Calculated properties

| crystal | case | theory | remark | 0 K thermochemical limit for the reaction [eV] |
|---|---|---|---|---|
| gas-phase ion-pair formation e⁻ + Si(NMe2)(OEt) → Si(OEt)⁻ + NMe2⁺ (rearranged) + e⁻ | - | ωB97M-V//ωB97X-D3(BJ) | not checked against measurements | 9.41 |
| gas-phase dissociative ionization e⁻ + NbF4(NEtMe) → NbF4⁺ + NEtMe + 2 e⁻ | - | ωB97M-V//ωB97X-D3(BJ) | not checked against measurements | 11.23 |
| gas-phase dissociative electron attachment e⁻ + CuCl(py) → Cu(py)⁻ (as loosely held pieces) + Cl | py: pyridine | CCSD(T)//ωB97X-D3(BJ) | not checked against measurements | 4.26 |
| the gas-phase dissociative ionization e⁻ + Co(CO)(NO)(NCMe) → Co(NO)(NCMe)⁺ (rearranged) + CO + 2 e⁻ | NCMe: acetonitrile | CCSD(T)//ωB97X-D3(BJ) | not checked against measurements; some of this molecule's thresholds have a large triples correction; a ground state's spin is unsure | 7.38 |
| gas-phase dissociative ionization e⁻ + Zr(MeCp)Me → ZrMe + MeCp⁺ + 2 e⁻ | - | CCSD(T)//ωB97X-D3(BJ) | not checked against measurements; a ground state's spin is unsure; spin-contaminated | 12.66 |
| gas-phase dissociative ionization e⁻ + Nb(OEt)2 → Nb(OEt) + OEt⁺ (rearranged) + 2 e⁻ | - | CCSD(T)//ωB97X-D3(BJ) | not checked against measurements | 11.70 |
| gas-phase dissociative ionization e⁻ + SbMe2(NHtBu) → SbMe(NHtBu) + CH3⁺ + 2 e⁻ | - | PBE0-D3(BJ)//ωB97X-D3(BJ) | not checked against measurements | 12.37 |
| process HfCl3(OAc)(g) + e⁻ → HfCl3(g) + OAc⁺(g, rearranged) + 2e⁻ | - | CCSD(T)//ωB97X-D3(BJ) | not checked against measurements | 13.44 |
| gas-phase dissociative electron attachment e⁻ + GaCl2(OiPr) → GaCl2⁻ + OiPr | - | CCSD(T)//ωB97X-D3(BJ) | not checked against measurements | 0.84 |
| gas-phase electron-impact dissociative ionization Sb(NCO)3 + e⁻ → NCO⁺ + Sb(NCO)2 + 2e⁻ | - | r²SCAN-D4//ωB97X-D3(BJ) | not checked against measurements | 15.01 |
| gas-phase electron-impact dissociative ionization Co(CO)2(NO)(NH3) + e⁻ → NO⁺ + Co(CO)2(NH3) + 2e⁻ | - | CCSD(T)//ωB97X-D3(BJ) | not checked against measurements; some of this molecule's thresholds have a large triples correction; spin-contaminated | 11.43 |
| gas-phase DEA channel WF6(thf) + e⁻ → WF6⁻ + THF | thf: tetrahydrofuran | ωB97M-V//ωB97X-D3(BJ) | not checked against measurements | -2.92 |